With LAK with a full core hole on r²SCAN geometries, we obtain for an O atom (of a hydroxyl; neighbours Ga at 2.19 Å (which has 6 O), In at 2.25 Å (5 O), In at 2.31 Å (6 O); H at 0.971 Å; 0.97 Å from the defect) at interstitial H (charge +1; as a hydroxyl; nearest metals Ga at 2.5 Å, In at 2.6 Å, Ga at 2.6 Å, In at 2.6 Å and Ga at 2.7 Å) in In-Ga-O in the amorphous phase (In:Ga at. ratio 1:5) (remark: such values missed their lab check; a learned potential made the glass) a shift of the onset of the O K-edge absorption (relative to the same atom without the defect) of 1.94 eV and a shift of the centroid of the O K-edge absorption (relative to the same atom without the defect) of 0.69 eV. Calculations on an O atom (neighbours Zn at 1.87 Å (which has 3 O), In at 2.17 Å (6 O), In at 2.20 Å (5 O), In at 2.25 Å (5 O); 2.56 Å from the defect) at an O vacancy (charge +2; the missing O was bonded to 2 In, 1 Ga and 1 Zn; nearest metals In at 2.4 Å, In at 2.5 Å, Zn at 2.6 Å, Ga at 2.8 Å and Zn at 2.9 Å) in amorphous In-Ga-Zn-O (In:Ga:Zn = 2:1:3) with r²SCAN with half a core hole (remark: such values missed their lab check; a learned potential made the glass) yield a shift of the onset of the O K-edge absorption (relative to the same atom without the defect) of 0.16 eV and a shift of the centroid of the O K-edge absorption (relative to the same atom without the defect) of -0.35 eV. Calculations on an O atom (of a hydroxyl; neighbours Ga at 1.89 Å (which has 4 O), Zn at 2.03 Å (4 O), Zn at 2.13 Å (5 O); H at 1.018 Å; 1.02 Å from the defect) at interstitial H (charge +1; as a hydroxyl; nearest metals Ga at 2.2 Å, Zn at 2.4 Å, Zn at 2.4 Å, Zn at 2.5 Å and In at 2.7 Å) in melt-quenched amorphous InGaZnO<sub>4</sub> (quench rate 3 K/ps) with LAK with a full core hole on r²SCAN geometries (remark: such values missed their lab check; a learned potential made the glass) yield a shift of the onset of the O K-edge absorption (relative to the same atom without the defect) of 1.86 eV and a shift of the centroid of the O K-edge absorption (relative to the same atom without the defect) of 1.02 eV.